{"compound": "amorphous Si3N4 with 4.3×10¹⁴ cm⁻² NH2 and 4.3×10¹⁴ cm⁻² NH", "system": "reaction N-H* + Hf(OtBu)4 → N-Hf(OtBu)3* + tBuOH (Hf(OtBu)4 = tetrakis(tert-butoxo)hafnium) at a full inhibitor layer of acetic acid (bound by AcOH + NH2* → C2H3O2* + NH3; 4.3 per nm²), less one molecule per cell,, supercell area 1.16 nm², p_gas = 10 Pa", "method": "transition-state theory on rev-vdW-DF2//r²SCAN+rVV10", "remark": "not checked against measurements; its edge-sharing tetrahedra may be unusually reactive; one patch of a glass that a learned potential made; the slab has a lower form; with estimated vibrations", "log10 of the back-reaction rate constant in s⁻¹ at 250 °C": 10.5, "log10 of the reaction probability at 250 °C": -24.9}